Computed values

PtCu₃ (Pm3̄m), biaxially strained by +2.4% in the (001) plane
functional: MEAM (force field)
average volume per atom: 12.9 Å³/atom